PtSTe (P-3m1, #164) by rev-vdW-DF2 → near-Fermi-level density of states (DOS, window half-width ≈ 0.4 eV) 0.402 states/eV per atom
In3P2As (P-3m1, #164) by DFT (PBEsol) → near-Fermi-level density of states (DOS, window half-width ≈ 0.4 eV) 0.448 states/eV per atom, Hill-averaged shear modulus GH 37.52 GPa, Young's modulus (Voigt–Reuss–Hill average) 97.52 GPa, elastic tensor component C11 129.8 GPa, elastic tensor component C12 52.21 GPa, elastic tensor component C13 62.32 GPa